bixbyite indium sesquioxide (Ia-3, #206), (F_i + H_i) complex, charge +1, spin 1/2, about C1 symmetry, nucleus: In with 6 O at 2.09 to 2.24 Å, 2.24 Å from the atom with the most spin by HSE06 (remark: the defect's images may have set the spin's place) -> quadrupole coupling eQVzz/h of ¹¹⁵In 204 MHz, field-gradient asymmetry η 0.84, net spin on the atom (in its Voronoi cell) -0.009 electrons, net s spin on the atom (in its PAW sphere) -0.011 electrons, net p spin on the atom (in its PAW sphere) -0.010 electrons, net d spin on the atom (in its PAW sphere) 0.007 electrons